Calculated properties

At the DFT-r2SCAN level, a tantalum-for-titanium substitution (TaTi) in intermetallic TiPtGa [P6_3/mmc] (substituted fraction x = 1/12) shows a lattice parameter a of 4.382 Å, a unit-cell edge length c of 5.510 Å, an average distance from the dopant site to its 14 nearest neighbors of 2.867 Å and an atomic volume change ΔΩ/Ω0 of 0.390 %. At the EV93 level, the (10-10) surface of MgLaCu [P-62m] (13.2 Å film) shows a DOS within ~0.2 eV of EF of 1.091 states/eV per atom. According to PET-OMat-S (machine-learned potential), a neutral magnesium-on-cobalt antisite defect (MgCo) in magnesium rhodium cobalt silicide (MgRhCoSi) [F-43m] (relative to the pure elements, supercell of 32 atoms) has a formation enthalpy of 1.34 eV. According to DFT-HSE06, an Al2InP2As(10-10) slab [P6_3mc] (3.5 Å thick film) has an E_vac − E_CBM of 2.88 eV. According to DFT (LDA), Ba3SrAu4Sn2 [C2] (remark: doubtful: it includes the strain energy of another functional's geometry) has a ΔHf of -0.73 eV per atom. According to DFT-HSE06, a slab model of the (10-10) surface of strontium platinum copper silicide (SrPt2CuSi2) (around 11 Å in thickness, indices relative to the ordered structure's axes, outermost Pt exchanged for Co) has a theoretical bandgap of 0.00 eV. At the r²SCAN+rVV10 level, a neutral antimony vacancy (VSb) in Pb2YSbO6 [C2/m] (relative to the pure elements, supercell of 40 atoms) shows a formation enthalpy of 11.11 eV. At the vdW-DF3-opt2 level, intermetallic Hf2ZrPd9 [P4/mmm] (remark: doubtful: the average over energy may be far from the value at the Fermi level itself, and can even change the other way) shows a DOS within ~0.4 eV of EF of 0.651 states/eV per atom. At the DFT-r2SCAN level, Bi substituting for Hf in HfO2 [P42/nmc] (1 in 16) shows a theoretical largest spacing between adjacent energy levels near the Fermi level of 3.609 eV and a theoretical E_LUMO − E_HOMO of 0.406 eV. Measurements on undoped HfO2 (amorphous) find a band gap of 5.7 eV (electron energy loss spectroscopy). At the N12-SX level, a neutral bismuth vacancy (VBi) in intermetallic Hf6PtBi [Pm-3] (supercell size: 32 atoms) shows a DOS within ~0.4 eV of EF of 0.640 states/eV per atom. At the DFT-r2SCAN level, Sc substituting for Ti in Hf3TiAl8 [R3m] (1 in 4) shows a DOS within ~0.4 eV of EF of 0.354 states/eV per atom. According to DFT-PBEsol, intermetallic Pd4CuIn [C2/m] has an atomic volume of 14.8 Å3/atom. At the HISS level, a slab model of the (110) surface of intermetallic PdNi4 (around 9 Å thick, {100} surface in the parent cubic setting, substitutional Pt on the outermost Pd sites) shows a theoretical bandgap of 0.00 eV. At the PET-OMat-S (machine-learned potential) level, Ga2Rh2ZrHfMg2 [P-4m2] shows an atomic volume of 17.2 Å3/atom. According to DFT (LDA), the (010) surface of Au8Ag3Al2 [Cmmm] (22.4 Å film) has a theoretical bandgap of 0.00 eV. At the rVV10 level, a 2D sheet of NbSeTe [R3m] (1L) (remark: doubtful) shows an E_vac − EF of 5.40 eV. According to PET-OMAD-S (machine-learned potential), a copper-for-zinc substitution (CuZn) in intermetallic Pt2ZnGa2 [P-3m1] (substituted fraction x = 1/6) has a ΔE_sub of 0.60 eV. At the DFT-HSE06 level, an indium-for-cadmium substitution (InCd) (next to 2 S and 2 Se) in ZnCd3S3Se [Amm2] (substituted fraction x = 1/12) shows a theoretical largest spacing between adjacent energy levels near the Fermi level of 1.684 eV and a theoretical E_LUMO − E_HOMO of 0.000 eV. At the DFT-PBEsol level, ScSiGeTaO8 [I-4m2] shows an average high-frequency dielectric constant of 4.560, a polarization-averaged long-wavelength refractive index of 2.135 and a Δn (ne − no) of 0.077. According to DFT-r2SCAN, an intermetallic Fe2Ir3(10-11) slab [R-3m] (4.6 Å thick film) has an average distance from each atom to its closest neighbor of 2.496 Å, a height difference between the highest and lowest nuclei in the film of 4.332 Å and a shortest interatomic contact of 2.410 Å. At the DFT-HSE06 level, Mo2Ta2Se5Te3 [P3m1] shows a DOS within ~0.4 eV of EF of 0.153 states/eV per atom, a near-EF spin polarization of -16.35 % and a maximum site-projected spin moment of 0.489 Bohr magnetons. According to DFT-r2SCAN, intermetallic RhAu2Zn3 [P4/mmm] has a lattice parameter a of 2.999 Å, a unit-cell edge length c of 9.901 Å, a density of 12.92 g cm⁻³, an average distance from each atom to its closest neighbor of 2.659 Å and a mean interatomic distance between gold and its 14 nearest neighbouring atoms of 2.906 Å. According to DFT-HSE06, a gold-for-platinum substitution (AuPt) (9-fold site) in lanthanum platinum boride (LaPt3B) [P4mm] (Au doping level: 16.7%) has a DOS within ~0.4 eV of EF of 0.334 states/eV per atom. According to MACE-MPA-0 (machine-learned potential), SnZrCa2P3N [Pm] has a K0 of 74 GPa. According to DFT (LDA), GeS [Cmcm] has a DOS within ~0.4 eV of EF of 0.082 states/eV per atom. According to TM, Pt substituting for Pd in La2Ir3PdAl4 [P-4m2] (1 in 4) has a DOS within ~0.4 eV of EF of 0.634 states/eV per atom. At the DFT-PBEsol level, the (100) facet of nickel boride (Ni3B) [Cmcm] (4.1 Å thick film) shows an E_vac − EF of 4.86 eV. According to DFT-PBEsol, a neutral yttrium vacancy (VY) in intermetallic CaY2Ag6 [P6/mmm] (supercell size: 27 atoms) has a DOS within ~0.4 eV of EF of 0.540 states/eV per atom. At the vdW-DF2 level, a (100) film of Zr2ZnAl (about 11 Å thick ({110} on the underlying tetragonal axes)) shows a DOS within ~0.2 eV of EF of 0.995 states/eV per atom. At the HSEsol level, an intermetallic Ag7Al(100) slab [I4/mmm] (6.1 Å thick film) (remark: doubtful: it includes the strain energy of another functional's geometry) shows an E_surf of 1.11 J/m². According to r²SCAN+D3(BJ), a cadmium-for-nickel substitution (CdNi) in CdI2-type NiO2 (Cd doping level: 16.7%) has a net μ_spin per cell of 2 Bohr magnetons and a maximum site-projected spin moment of 0.280 Bohr magnetons. At the DFT (LDA) level, a cesium-for-barium substitution (CsBa) (site 1 of 2) in barium tungsten oxide (Ba2WO5) [Pnma] (substituted fraction x = 1/8) shows a net μ_spin per cell of 1 Bohr magnetons and a maximum site-projected spin moment of 0.201 Bohr magnetons.